Calculations on a neutral Cu vacancy in Rb2CuNbTe4 (Fddd) (Cu-rich) with r²SCAN+rVV10 yield a formation energy of 1.31 eV. Calculations on a neutral S vacancy (V_S) in Ca₁₂Mg₆Sb₄As₂S₉ (C2/m) (S-rich) with r²SCAN+rVV10 yield a formation energy of 5.35 eV.